WV2Si2 (1 0 0) surface in P4/mbm, 9.7 Å thick film by N12 -> density of electronic states g(E) within roughly 0.2 eV on either side of the Fermi level 0.782 states/eV per atom
RhClI2, Se substituting for I in a sheet, 1 in 16 by HSE -> ionization potential 6.58 eV
SrCaRhAgN in Pmmm by MACE-MPA-0 (machine-learned potential) -> GH 29.54 GPa, Young's modulus (Voigt–Reuss–Hill average) 74.92 GPa, enthalpy of mixing ΔH_mix from the P4/mmm end members Ca2RhAgN and Sr2RhAgN 18.77 meV per atom, VRH Poisson's ratio 0.268, polycrystalline longitudinal elastic wave velocity vl 4.105 km s⁻¹, polycrystalline shear wave velocity 2.311 km s⁻¹
hexagonal Ga2S3 in P61, In substituting for Ga (site 2 of 2), 1 in 12 by HSE -> calculated maximum bandgap in the neighbourhood of the Fermi energy 2.802 eV, calculated gap between the highest occupied and lowest unoccupied levels 2.802 eV [experiment: undoped Ga2S3 (Cc): band gap = 3.2 eV]
Gd2S3-type scandium sesquioxide (1 0 0) surface, 8.4 Å thick film by LDA -> conduction band minimum below the vacuum level 3.94 eV
Zr5Si3N in P63/mcm, molybdenum replacing zirconium (8-fold site), on 1 of 20 sublattice sites by SevenNet-l3i5 (machine-learned potential) -> ΔE_sub 0.00 eV
Al6PAs3Sb2 in Pm, tin replacing aluminum (site 2 of 6), doped with 16.7% tin by AM05 -> calculated maximum bandgap in the neighbourhood of the Fermi energy 0.280 eV, calculated gap between the highest occupied and lowest unoccupied levels 0.000 eV
Ta10Ge7 in P-31m by GGA-PBEsol -> density of electronic states g(E) within roughly 0.4 eV on either side of the Fermi level 0.465 states/eV per atom, GH 98.84 GPa, Young's modulus (Voigt–Reuss–Hill average) 255.7 GPa, second-order elastic constant C11 360.1 GPa, second-order elastic constant C12 137.8 GPa, second-order elastic constant C13 127.8 GPa